When a neutral Au interstitial in Au9CuIn2 in P4/mmm (24-atom cell, from the pure elements) is calculated with LDA (remark: doubtful: it includes the strain energy of another functional's geometry), the ΔEf is 1.57 eV.
When neutral Cu on the Ir site (CuIr) in Cu4IrNb in #216 (24-atom supercell, referenced to the pure elements) is calculated with optB88-vdW (remark: doubtful: it includes the strain energy of another functional's geometry), the ΔEf is 1.48 eV.
We ran r²SCAN-L on neutral N in an interstitial position (N_i) in Pt7Hf in #12 (32-atom simulation cell, Pt-rich chemical potentials) (remark: doubtful: it includes the strain energy of another functional's geometry) and found that its ΔEf is 2.86 eV.
We ran r²SCAN+rVV10 on the neutral S vacancy (VS) (site 3 of 6) in HgCd2Mg3S6 in #8 (36-atom supercell, referenced to the pure elements) and found that its ΔEf is 4.10 eV.
When neutral Al on the In site (AlIn) (site 1 of 2) in Al2GaIn2As5 in #44 (30-atom supercell, referenced to the pure elements) is calculated with MACE-MPA-0+D3(BJ) (machine-learned potential), the ΔEf is -0.49 eV.
When the neutral Au vacancy (VAu) in Au2Ta3 in #139 (25-atom simulation cell, Ta-rich chemical potentials) is calculated with BEEF-vdW (remark: doubtful: it includes the strain energy of another functional's geometry), the ΔEf is 1.26 eV.
When neutral Zn on the Co site (ZnCo) in Zn4CoZr in #51 (24-atom supercell, referenced to the pure elements) is calculated with PET-OMat-S (machine-learned potential), the ΔEf is 0.32 eV.
We ran r2SCAN on the neutral Ni vacancy (VNi) in ZnNiPd2Sc4 in #166 (32-atom supercell, referenced to the pure elements) and found that its ΔEf is 1.23 eV.